formula & space group & system & functional & remark & result \\
\hline
Y2Cu2GeSn & P3m1 & neutral Sn vacancy, 24-atom cell & BEEF-vdW & - & density of states within about 0.4 eV of the Fermi energy 0.394 states/eV per atom \\
Ag3AsSe4 & No. 215 & germanium substitutional on arsenic, 1 in 4 & optB86b-vdW & - & density of states within about 0.4 eV of the Fermi energy 0.467 states/eV per atom \\
TiCoCuAl & No. 216 & tungsten substitutional on titanium, 1 in 8 & TASK & - & density of states within about 0.4 eV of the Fermi energy 0.651 states/eV per atom \\
Zr2PtNi3Si4 & P-4m2 & - & MS-B86bl & - & density of states within about 0.4 eV of the Fermi energy 0.450 states/eV per atom \\
L10 VIr & - & - & MGGAC & - & density of states within about 0.4 eV of the Fermi energy 1.011 states/eV per atom \\
Co3CuAl4 & P4/mmm & neutral Al vacancy (13-fold site), 32-atom cell & HSEsol & - & density of states within about 0.4 eV of the Fermi energy 0.191 states/eV per atom \\
SrCuGa2Al & I-4m2 & Au substituting for Cu, 1 in 5 & r2SCAN meta-GGA & - & density of states within about 0.4 eV of the Fermi energy 0.345 states/eV per atom \\
SnSb3 & No. 25 & - & HSE06 hybrid DFT & - & density of states within about 0.4 eV of the Fermi energy 0.369 states/eV per atom \\
Sr6RhPt & No. 163 & aluminum substitutional on platinum, 1 in 4 & HSE06 hybrid DFT & - & density of states within about 0.4 eV of the Fermi energy 0.586 states/eV per atom \\
SrZn3Sb3 & No. 148 & neutral zinc self-interstitial, 28-atom cell & r2SCAN meta-GGA & - & density of states within about 0.4 eV of the Fermi energy 0.227 states/eV per atom \\
TiV2Si6 & No. 21 & neutral vanadium monovacancy, 36-atom cell & rev-vdW-DF2 & - & density of states within about 0.4 eV of the Fermi energy 0.388 states/eV per atom \\
Mn5FeGe3 & No. 193 & - & DFT (PBEsol) & - & density of states within about 0.4 eV of the Fermi energy 0.822 states/eV per atom; spin polarisation near the Fermi level 2.05 %; maximum local spin moment 2.288 Bohr magnetons \\
PtBiSb & No. 198 & neutral antimony-on-bismuth antisite defect, 24-atom cell & DFT (PBEsol) & - & density of states within about 0.4 eV of the Fermi energy 0.272 states/eV per atom \\
LaRuAsO & P4/nmm & Zr substituting for La, 25% Zr & r2SCAN meta-GGA & - & density of states within about 0.4 eV of the Fermi energy 0.231 states/eV per atom \\
BaSrAu2P2 & No. 119 & - & DFT (PBEsol) & doubtful: it relaxed to a cell whose proportions differ from the given one's by over 8% & density of states within about 0.4 eV of the Fermi energy 0.290 states/eV per atom \\
1T-SiTe2 & No. 164 & - & r2SCAN+D3(BJ) & - & density of states within about 0.4 eV of the Fermi energy 0.383 states/eV per atom \\
Zr4In2N & No. 141 & - & DFT (PBEsol) & - & density of states within about 0.4 eV of the Fermi energy 0.626 states/eV per atom \\
PtPd2Au & No. 12 & - & DFT (PBEsol) & - & density of states within about 0.4 eV of the Fermi energy 1.273 states/eV per atom \\
Mo3VS4Te4 & No. 44 & neutral sulfur monovacancy (next to 3 Mo), 24-atom cell & rVV10 & - & density of states within about 0.4 eV of the Fermi energy 0.545 states/eV per atom \\
TiPd2 & No. 139 & - & optB88-vdW & - & density of states within about 0.4 eV of the Fermi energy 0.649 states/eV per atom \\
MgY3Sc3Se8 & No. 166 & neutral interstitial carbon, 30-atom cell & TM & - & density of states within about 0.4 eV of the Fermi energy 0.296 states/eV per atom \\
Ag2Cu2Al & No. 156 & gold substitutional on copper (site 4 of 4), 6.25% Au & DFT (PBEsol) & - & density of states within about 0.4 eV of the Fermi energy 0.275 states/eV per atom \\
MnFe5CoNi & No. 71 & - & DFT (PBEsol) & - & density of states within about 0.4 eV of the Fermi energy 1.169 states/eV per atom; spin polarisation near the Fermi level -2.39 %; maximum local spin moment 2.466 Bohr magnetons \\
V5RhSi2 & No. 115 & ruthenium substitutional on rhodium, 1 in 4 & LAK & - & density of states within about 0.4 eV of the Fermi energy 0.590 states/eV per atom \\